We ran r2SCAN+rVV10 on polar orthorhombic (Pca21) Hf0.5Zr0.5O2 with Tb on 18.8% of the cation sites and compensating vacancies on 4.69% of the O sites (stress-free, one quasi-random Hf13Zr13Tb6O61 cell) (remark: the polar phase is strongly distorted; a more distorted form of the stress-free polar phase is lower) and found that its average Bader charge of Tb is 2.20 e, its average Bader charge of Hf is 2.72 e, its average Bader charge of Zr is 2.67 e and its average Bader charge of O is -1.37 e.

When an ordered monolayer of the sulfonic acid C4H10O3S (R-SO3H → RSO3* + H*, R = butyl, H* on a surface anion) on clean monoclinic ZrO2(-111) (grafting density 2.25 molecules/nm², 1 per simulation cell) is calculated with rev-vdW-DF2 (remark: this kind of calculation missed its lab check; such tilts were far too large), the cant angle of the chains from the surface normal is 94 degrees.

We ran r2SCAN meta-GGA on an O atom (bonded to 2 Ga and 1 Zn at 1.79 to 1.96 Å) in a-GaZnO (Ga:Zn = 2:1) (no defects, quench #3) (remark: such values missed their lab check; a learned potential made the glass; the sign means little, as η is near 1) and found that its C_Q (e²qQ/h) of ¹⁷O is 4.39 MHz and its quadrupole asymmetry parameter η is 0.99.

We ran optB88-vdW//rev-vdW-DF2 on CH3CH2CH2CH2 adsorbed on Al/Cu-terminated θ-CuAl2(101) (remark: the same calculation in rev-vdW-DF2 missed its lab check) and found that its formation energy ΔE_f with respect to gaseous CH4 and H2 is 1.97 eV.

We ran r2SCAN-D4/SMD//B3LYP-D4 on H3PO4 attack on a SiF3-OSi(OH)3 cluster representing SiO2 with Si–O bond rupture in aqueous medium (1 M etchant, no further explicit water, associative path) (remark: this method missed its lab check) and found that its ΔG of the reactant complex vs. separated reactants (25 °C) is 5.2 kJ mol⁻¹, its first transition-state free energy referenced to the reactants at infinite separation (silicon–oxygen bond formation, 25 °C) is 15.5 kJ mol⁻¹, its Gibbs energy change from the separated reactants to the first intermediate (adduct) at 25 °C is 8.5 kJ mol⁻¹, its free energy of intermediate 2 (an adduct) with respect to the isolated reactants at 25 °C is 44.3 kJ mol⁻¹, its Gibbs free energy of TS3 (Si-O bond cleavage) relative to the separated reactants at 25 °C is 54.9 kJ mol⁻¹ and its Gibbs free energy of the product complex relative to the separated reactants at 25 °C is 30.8 kJ mol⁻¹.

We ran HSE06 hybrid DFT on substitutional Hf on an Zn site near the amorphous HfO2/amorphous InGaZn4O7 interface (4.1 Å into the amorphous InGaZn4O7 from interface 1, at a site bonded to 4 O, Fermi level at the VBM of amorphous InGaZn4O7, against hcp Hf and hcp Zn) (remark: one site in one model; a hybrid's energy for a metal is a doubtful reference; not checked against measurements) and found that its formation energy of the defect with charge q = +2 is -9.47 eV.

We ran HSE06 hybrid DFT on a Ge dangling bond (backed by three Si) with added OH near the interface of SiO2 on relaxed Si0.75Ge0.25(001) (0.6 Å from interface 2 on the Si0.75Ge0.25 side) (remark: one site in one model; the site was built around H, so may be tight; a lower structure may be missing; not checked against measurements) and found that its energy released on binding a free OH radical (positive if bound), charge 0 throughout is 3.63 eV, its energy released on binding a free OH radical, E_F at the VBM of Si0.75Ge0.25 is 3.63 eV, its passivation energy relative to a free OH radical (positive for binding), mid-gap Fermi level in Si0.75Ge0.25 is 3.45 eV and its binding energy of OH (positive for bound) referenced to the free OH radical, E_F at the conduction-band minimum of Si0.75Ge0.25 is 2.94 eV.

We ran TASK on r2SCAN+rVV10 geometries on Se-site-doped 2H-WSe2 (P63/mmc) with an atomic ratio P/(Se + P) of 2.08% (6.7×10²⁰ cm⁻³) (bulk layered material, ordered neutral dopants, lattice constants fixed at pristine r2SCAN+rVV10 values, SOC neglected) (remark: the same calculation in HSE06 missed its lab check; the sampled k-points may miss some valleys) and found that its hole conductivity effective mass is 0.861 m0 and its plasma energy E_p without background dielectric screening is 1.04 eV.

We ran HISS on Au substituting for Ga (Au_Ga) in zinc-blende gallium monoarsenide (M_tot = 1 μ_B at q = -1, M_tot = 0 μ_B at q = -2) (remark: such barriers missed their lab check, and real ones can be far lower) and found that its height of the crossing point above the initial-state minimum in the configuration coordinate diagram, electron capture at q = -1 is 1.19 eV, its Marcus barrier for conduction-band electron capture by the -1 charge state is 0.99 eV and its hole capture barrier from Marcus theory (initial charge state -2) is 0.95 eV.

We ran DFT (PBEsol) on the band of the O-H stretch of OH bonded to Si (2 modes per cell) at the reacting site after the step Ga-O-H* + HfCl4 → Ga-O-HfCl3* + HCl (earlier: GaMe3 binds at O-H and loses Me as CH4, then H2O replaces the grafted group's Me with OH, releasing CH4 (twice)) on alpha-cristobalite SiO2 (101) surface carrying 4.9 × 10¹⁴ single silanols/cm² (in-plane cell area of 1.6 nm²) (remark: another conformer than in r2SCAN+rVV10; the product may have lower forms) and found that its d_avg of the bonds involved in the stretching mode is 0.976 Å.

We ran rev-vdW-DF2 on r2SCAN+rVV10 geometries on one Ne atom on free-standing monolayer 1H-MoS2 with two S vacancies, one in each face and as close as they can be (remark: r2SCAN+rVV10 missed its lab check on the few such cases measured; bonds of the sheet break open; assumes that the spin changes freely; partly strain, at r2SCAN+rVV10's lattice constant) and found that its E_a for membrane permeation (from the physisorbed state) is 6.73 eV.

When Ga-doped polar orthorhombic ZrO2 (Pca2₁) with Ga on 6.25% of cation sites and charge-compensating vacancies on 1.56% of O sites (epitaxially strained to the (111) plane of the polar phase at +1% biaxial strain, in its own lowest-energy orientation, single Zr30Ga2O63 SQS) is calculated with DFT (PBEsol) (remark: not checked against measurements), the ΔE relative to the polar Pca2_1 film is 0.0 meV per formula unit.

We ran HSE06 on r2SCAN geometries on an In atom (bonded to 5 O; 2.94 Å from the defect) at an O vacancy with one H 2.6 Å away (charge -1; as H on metal; the missing O was bonded to 3 In; the metals nearest to the vacant site are In at 1.9 Å, In at 2.2 Å, In at 2.3 Å, In at 2.9 Å and Zn at 3.2 Å) in non-crystalline In–Ga–Zn oxide with [In]:[Ga]:[Zn] = 10:1:1 (remark: such values missed their lab check, which had only other elements; a learned potential made the glass; it may ionize in a larger cell; metals trap two of the electrons, and in HSE06 such forms are almost never as stable as charge +1) and found that its ¹¹⁵In quadrupole coupling C_Q (eQV_zz/h) is -194 MHz.

When the band of the scissor of NH2 bonded to two Hf (one mode per cell) at the reacting site after the step N-H* + MoO2Cl2 → N-MoO2Cl* + HCl on aminated monoclinic HfO2(001), with 3.8 bridging NH2 and 3.8 bridging OH per nm² (1.1 nm² cell) is calculated with DFT (PBEsol) (remark: such values missed their lab check in r2SCAN+rVV10; the product may have lower forms), the harm. freq. is 1493 cm^-1.

We ran r2SCAN meta-GGA on the Hf–vacancy complex (Hf_Al–V_Al) in theta-aluminum(III) oxide (most stable geometry for each charge state) (remark: the supercell may bias an open shell's anisotropy; not checked against measurements) and found that its formation energy shift per percent of tensile biaxial (001) strain, q = -1, at E_F = E_V is 8 meV/% and its formation energy change per unit tensile strain under [100] uniaxial stress, q = -1, E_F at the valence band maximum is -84 meV/%.

When a short-circuited TiN(111)/ZrO2(001)/TiN(111) capacitor with a polar Pca2_1 film and Ti-terminated electrodes (8 cation planes thick, rock-salt TiN strained to fit the film, abrupt single-domain model, polarization counted from cubic fluorite, with 1/2 O added for each outermost cation at its top interface, polarized toward the top interface) is calculated with TASK on r2SCAN+rVV10 geometries (remark: the same calculation in HSE06 missed its lab check), the electron Schottky barrier height with polarization pointing away from the interface is 1.06 eV, the conduction-band offset from the electrode Fermi level (P toward the interface) is 0.42 eV, the Schottky barrier for holes Φ_Bp (P away from the contact) is 4.06 eV and the φ_Bp at the interface where P points from the film into the electrode is 4.71 eV.

We ran r2SCAN meta-GGA on Pd substituting for Ti (Pd_Ti) in tetragonal strontium titanium trioxide (M_tot = 0 μ_B at q = 0, M_tot = 1 μ_B at q = -1) (remark: depends on the cell's size; may include a distortion of the host itself; such energies were too low in their lab check) and found that its vertical absorption energy for exciting an electron from the defect at charge -1 to the conduction band is 1.55 eV and its vertical optical emission energy, defect to valence band, charge -1 before capture is 0.76 eV.

We ran r2SCAN+rVV10 on Au_4/RuO2(110) (clean surface) (most stable structure located, not reacted with the substrate) (remark: this method missed its lab check; the slab's magnetism may be an artefact) and found that its energy released per atom when isolated adatoms aggregate into the cluster (positive if exothermic) is 1.02 eV, its binding energy of one atom to the rest of the adsorbed cluster, relative to an isolated adatom (positive if bound) is 1.36 eV, its energy per metal atom referenced to the bulk phase of the metal is 0.92 eV, its per-atom atomisation energy of the adsorbed cluster into gas-phase atoms, leaving the clean slab is 2.90 eV and its E_2 + E_2 − E_N (adsorbed clusters, N the total number of atoms) is 0.63 eV.

When the gas-phase protolysis NiCp2 + CH3C(O)OH → Ni(CH3C(O)O)Cp + CpH is calculated with r2SCAN-D4//ωB97X-D3(BJ) (remark: the same calculation in ωB97M-V missed its lab check on transition metals' reaction enthalpies), the enthalpy change of the reaction at 298 K is 41.9 kJ mol⁻¹.

We ran r2SCAN on HSE06 geometries on the N–N complex (N_O–N_O) in rutile germanium(IV) oxide (P4_2/mnm, tetragonal) (charge +1, spin 1/2, about C1 symmetry, nucleus: O with 3 Ge at 1.87 to 1.92 Å, 2.46 Å from the atom with the most spin) (remark: this charge is never the stable one; in a test radical the isotropic part was over 25% off the all-electron value) and found that its isotropic hyperfine parameter a for ¹⁷O is -3.63 MHz and its A_dip(¹⁷O) (A∥ = A_iso + 2A_dip) is -12.3 MHz.

When Hf on Si's site next to a vacancy of N in β-Si3N4 (P63/m) (charge 0, spin 1/2, on the N site with 3 Si at a mean 1.73 Å, about Cs symmetry, nucleus: N with 3 Si at 1.75 to 1.79 Å and 1 Hf at 2.74 Å, 2.74 Å from the atom with the most spin) is calculated with r2SCAN on HSE06 geometries (remark: in a test radical the isotropic part was over 25% off the all-electron value), the isotropic part of the nitrogen-14 hyperfine tensor is 36.1 MHz and the dipolar hyperfine coupling T of ¹⁴N (A∥ = A_iso + 2T) is 3.14 MHz.

When water attack on the Si-O bond of the PSG model cluster Si(OH)3-OPO(OH)2, aided by NH3, in aqueous solution, cleaving that bond (extra explicit waters: 3, etchant: 1 M, mechanism: associative) is calculated with r2SCAN-D4/SMD//B3LYP-D4 (remark: this method missed its lab check; the change with temperature is unreliable), the base-10 logarithm of the per-bond Eyring rate in s⁻¹ at 80 °C and an etchant concentration of 1 mol L⁻¹ is 5.6.

When the reactant complex of the gas-phase protolysis TaH3Cp2 + HCl → TaH3CpCl + CpH (multiplicity = 1) is calculated with ωB97X-D3(BJ), the entropy difference ΔS vs. free reactants (298 K, 1 bar) is -130.2 J/(mol K) and the sum of Hirshfeld charges on the atoms of the first reactant is 0.08 e.

When MgZnO2 (Pmc2₁) with 12.5% Ce substitution for Zn (2.6×10²¹ cm⁻³) (periodically doped ordered alloy, neutral impurities, r2SCAN cell parameters from before doping) is calculated with r2SCAN meta-GGA (remark: the same calculation in HSE06 missed its lab check; dopant states pin the Fermi level, so the carrier count is an estimate), the spin–orbit coupling (SOC) correction to the optical mass for rigid-band filling of the pure host to the same electron density is 0.0 %.